DFT results

CsRhSe2 (R-3m, #166) was studied in PBEsol, where its hole mass (harmonic mean over directions) equals 0.859 m_e, its shear modulus (Hill average) equals 31.42 GPa, its Young's modulus (Hill average) equals 80.07 GPa, its elastic constant C11 equals 121.7 GPa and its elastic constant C12 equals 37.65 GPa.
NaAlS2 (P-4m2, #115) was studied in PBEsol (remark: doubtful), where its hole mass (harmonic mean over directions) equals 1.324 m_e.
Cu3VSe3Te (R3m, #160) was studied in r²SCAN, where its hole mass (harmonic mean over directions) equals 0.520 m_e.
Sc2Te3 (R-3c, #167) was studied in r²SCAN, where its hole mass (harmonic mean over directions) equals 0.187 m_e.
KGdPo2 (P63/mmc, #194) was studied in HSE06, where its hole mass (harmonic mean over directions) equals 0.284 m_e and its largest spin moment on one atom equals 7.066 μB.
Within mBJ, MgPtO3 (Cmcm, #63) (remark: doubtful) is found to have a hole mass (harmonic mean over directions) of 2.636 m_e.
Within LDA (VWN), Na2LiAs (P63/mmc, #194) is found to have a hole mass (harmonic mean over directions) of 0.226 m_e.
Within MS1, SrNbSbO6 (Cm, #8) (remark: doubtful) is found to have a hole mass (harmonic mean over directions) of 4.045 m_e.
SrCd2F6 (P-31m, #162) was studied in vdW-DF3-opt2, where its hole mass (harmonic mean over directions) equals 3.424 m_e, its shear modulus (Hill average) equals 18.34 GPa, its Young's modulus (Hill average) equals 49.73 GPa, its elastic constant C11 equals 97.65 GPa and its elastic constant C12 equals 60.82 GPa.
Within PBEsol, kesterite Ag2ZnSiSe4 is found to have a hole mass (harmonic mean over directions) of 0.278 m_e, a shear modulus (Hill average) of 17.46 GPa, a Young's modulus (Hill average) of 47.86 GPa, an elastic constant C11 of 81.12 GPa and an elastic constant C12 of 55.16 GPa.
Within r²SCAN, Ga3B2P5 (Imm2, #44) is found to have a hole mass (harmonic mean over directions) of 0.368 m_e and a highest zone-centre vibration of the computed cell of 693.0 cm⁻¹.
Within PBEsol, CuAgAl2S2Se2 (P1) is found to have a hole mass (harmonic mean over directions) of 0.483 m_e, a shear modulus (Hill average) of 25.61 GPa, a Young's modulus (Hill average) of 68.87 GPa, a Poisson's ratio (Hill average) of 0.345 and a longitudinal speed of sound in a polycrystal of 4.929 km/s.
Within SCAN+rVV10, Be3Mg3S5Te (P3m1, #156) is found to have a hole mass (harmonic mean over directions) of 0.377 m_e.
CsNaTa2O6 (Fm-3m, #225) was studied in PBEsol (remark: doubtful), where its hole mass (harmonic mean over directions) equals 1.498 m_e.
Within optB88-vdW, SnPtS2Se2 (C2/m) is found to have a hole mass (harmonic mean over directions) of 0.403 m_e.
RbCsI2S6 (Pm, #6) was studied in HSE06 (remark: doubtful), where its hole mass (harmonic mean over directions) equals 1.402 m_e.
BaPb3Se4 (Cmmm) was studied in r²SCAN (remark: doubtful), where its hole mass (harmonic mean over directions) equals 0.175 m_e.
ZrSn3S7Se (P3m1) was studied in SCAN, where its hole mass (harmonic mean over directions) equals 0.567 m_e.
Within r2SCAN+D3(BJ), NaHSe (P21/m) (remark: doubtful) is found to have a hole mass (harmonic mean over directions) of 0.689 m_e.
Sr2La2Ag2SeS5 (Cm, #8) was studied in PBEsol+D3(BJ), where its hole mass (harmonic mean over directions) equals 0.506 m_e.
Within r²SCAN, NaBSiS4 (I-4) is found to have a hole mass (harmonic mean over directions) of 0.722 m_e.
Cs2Mg3Zr2S8 (P-1, #2) was studied in r2SCAN+rVV10 (remark: doubtful), where its hole mass (harmonic mean over directions) equals 1.998 m_e.
Ba3O2S (P-3m1, #164) was studied in PBEsol, where its hole mass (harmonic mean over directions) equals 0.852 m_e, its shear modulus (Hill average) equals 30.35 GPa, its Young's modulus (Hill average) equals 78.54 GPa, its elastic constant C11 equals 98.55 GPa and its elastic constant C12 equals 47.10 GPa.
Within TM, Mg4CdSe5 (R3m) is found to have a hole mass (harmonic mean over directions) of 0.509 m_e.